triclinic NbMo₃Se₆Te₂ (space group P1, no. 1), Bi dopant on a Te site (BiTe) (next to 1 Mo and 2 Nb), 1 in 4 by HSE12s (remark: doubtful: the average over energy may be far from the value at the Fermi level itself, and can even change the other way) → D(E) averaged from about 0.4 eV below to about 0.4 eV above EF 0.146 states/eV per atom
L21 ScNi₂Ga, neutral Ni-site vacancy (VNi), 32-atom cell by optPBE-vdW → D(E) averaged from about 0.4 eV below to about 0.4 eV above EF 0.676 states/eV per atom
orthorhombic YNi₃Zn₂ (space group Cmmm, no. 65), Hf dopant on an Y site (HfY), 1 in 6 by PBEsol → D(E) averaged from about 0.4 eV below to about 0.4 eV above EF 0.633 states/eV per atom
hexagonal NbAu₂ (space group P6/mmm, no. 191), Re dopant on an Au site (ReAu), 16.7% Re by r2SCAN → D(E) averaged from about 0.4 eV below to about 0.4 eV above EF 0.752 states/eV per atom